Computed values

Task: estimate the DFT-r2SCAN result for LaBaO2Br [I4mm] (on the lattice of LaPbO2Br).
Answer: C33 61.00 GPa, C44 12.68 GPa, νH 0.310, longitudinal acoustic velocity (polycrystalline average) 3.801 km/s, isotropic aggregate VS 1.996 km/s and Debye temperature (elastic) 236.3 K

Q: What does r2SCAN+D3(BJ) give for rhombohedral ordered Hf₀.₇₅Ti₀.₂₅Se₂ [R3̄m] (on the lattice of Hf3TiS8)?
A: The C33 is 103.2 GPa, the C44 is 12.03 GPa and the νH is 0.321.

Task: estimate the DFT-HSE06 result for LaCuAuGe2 [I-4m2].
Answer: C33 166.3 GPa, C44 62.59 GPa, νH 0.267, longitudinal acoustic velocity (polycrystalline average) 4.318 km/s, isotropic aggregate VS 2.435 km/s and Debye temperature (elastic) 299.3 K

Task: estimate the DFT-PBEsol result for In2Al4As5Sb [P3m1].
Answer: C33 129.2 GPa, C44 25.88 GPa, νH 0.284, theoretical Vickers hardness (Hv, empirical model) 4.798 GPa, longitudinal acoustic velocity (polycrystalline average) 4.827 km/s and isotropic aggregate VS 2.653 km/s